First-principles data

At the PET-MAD-S 1.6 (machine-learned potential) level, Cd2HF3 [Pn-3m] shows a highest Γ-point phonon frequency of the simulation cell of 768.6 cm-1.
At the PET-MAD-S 1.6+D3(BJ) (machine-learned potential) level, InSe [Pnnm] shows a highest Γ-point phonon frequency of the simulation cell of 237.2 cm-1.
According to PET-MAD-S 1.6 (machine-learned potential), Mg3As2P4 [P-43m] has a highest Γ-point phonon frequency of the simulation cell of 344.3 cm-1.
According to MACE-MPA-0 (machine-learned potential), a sheet of Ta3MoS8 has a highest Γ-point phonon frequency of the simulation cell of 363.9 cm-1.
According to GFN1-xTB (tight binding), Al4P3Sb [Cm] has a highest Γ-point phonon frequency of the simulation cell of 421.3 cm-1.
At the PBE level, an atomically thin sheet of MoSeTe shows a highest Γ-point phonon frequency of the simulation cell of 313.2 cm-1.
At the PET-OMat-S (machine-learned potential) level, MoO₃ [P4/nmm] shows a highest Γ-point phonon frequency of the simulation cell of 934.7 cm-1.
At the PBE level, an atomically thin sheet of TaPt₃S₈ shows a highest Γ-point phonon frequency of the simulation cell of 340.3 cm-1.
According to optB88-vdW, Y₄As₂S₃ [P-6m2] has a highest Γ-point phonon frequency of the simulation cell of 371.6 cm-1.
At the PBE level, ordered InSb₀.₂₅As₀.₂₅P₀.₅ [P-42m] shows a highest Γ-point phonon frequency of the simulation cell of 277.6 cm-1 and a mixing enthalpy with respect to P-43m In₄Sb₃As and P-43m In₄AsP₃ of 27.97 meV atom⁻¹.
According to PET-OMat-S (machine-learned potential), ZrTi2TaVN5 [Imm2] has a highest Γ-point phonon frequency of the simulation cell of 580.6 cm-1.
According to r2SCAN, In₃AlGa₂N₆ [P31m] has a highest Γ-point phonon frequency of the simulation cell of 712.3 cm-1 and a mixing enthalpy with respect to P3m1 InGaN₂ and P3m1 InAlN₂ of -1.571 meV atom⁻¹.
At the PET-OMat-S (machine-learned potential) level, AlB₃N₂As₂ [Imm2] (remark: doubtful: it relaxed to a cell whose proportions differ from the given one's by over 8%) shows a highest Γ-point phonon frequency of the simulation cell of 1233 cm-1.
According to PBE, ilmenite-type MgGeO₃ [R-3] has a highest Γ-point phonon frequency of the simulation cell of 665.1 cm-1.
According to PBEsol, BaSrH₃NO₆ [P-6] has a highest Γ-point phonon frequency of the simulation cell of 3673 cm-1.
According to rigid-ion Morse (force field), ordered CaZr₀.₅Ti₀.₅O₃ [Fm-3m] has a highest Γ-point phonon frequency of the simulation cell of 994.8 cm-1.